Computed values

When CsCl-type MgY is calculated with DFT-PBE, the elastic stiffness constant C44 is 38.85 GPa, the Poisson's ratio from the Hill-averaged bulk and shear moduli is 0.283, the longitudinal sound velocity vl (polycrystalline) is 4.526 km s⁻¹, the S-wave velocity of the polycrystalline material is 2.491 km s⁻¹ and the elastic Debye temperature θD is 274.0 K. As measured, it has a C44 of 39 GPa.